Simulation summary

Task: estimate the r²SCAN result for CaMg11Pd in C2/m.
Answer: absorptive part of the interband relative permittivity at 3 eV 5.0 and absorptive part of the interband relative permittivity at 5 eV 1.6

Task: estimate the r2SCAN+U result for MnTiO4 in I-4m2.
Answer: average manganese spin moment with its induced spin polarisation included 3 μ_B

Q: What does r2SCAN+rVV10 give for ScI2Br in Immm?
A: The me*[100] is 0.37 m_e, the electron effective mass along the c axis is 3.5 m_e and the electron effective mass along the b axis is 7.2 m_e.

Q: What does r²SCAN give for Ce4O4Se3 in Amm2?
A: The saturation magnetisation μ_0M_s is 0.21 T and the spin polarisation P(EF) is 82 %.